## orthorhombic ScTi3Pt3AuGe4 in No. 25
PBEsol results
shear modulus: 58 GPa
Young's modulus: 154 GPa

## cubic Ni6RuZn (110) in No. 225
r²SCAN results
work function: 4.5 eV

## Ni11Ge3Si3 in Pmn21, neutral Ni vacancy
r²SCAN results
change of the net moment by a vacancy: 0.00 μB

## rhombohedral Bi4Te3S3 (10-17) in No. 160
r²SCAN+rVV10 results
surface energy: 0.5 J/m2

## orthorhombic Sc2Mo3Si4 in No. 62
r²SCAN results
magnetic moment: 0.0 μB/atom

## Ac3V2N6 in I4/mmm
r²SCAN results
shear modulus: 75 GPa
Young's modulus: 193 GPa

## orthorhombic Sn7GeO16 in No. 71
r²SCAN results
volume: 12 Å³/atom

## ZrP in Fm-3m
r²SCAN+rVV10 results
theoretical band gap: 0.0 eV

## cubic AuIn in No. 225
r²SCAN results
density: 11.32 g/cm³
energy above competing phases: 61 meV/atom
cohesive energy: 3.13 eV/atom
states at Fermi level: 0.33 per eV per atom

## tetragonal MnNi3Al4 (110) in No. 123
r²SCAN results
surface energy: 1.7 J/m2

## Cs2HgCd2Te4 in Ibam
r²SCAN+rVV10 results
volume: 38 Å³/atom

## W5ReSi in P4/nmm
r²SCAN results
volume: 15 Å³/atom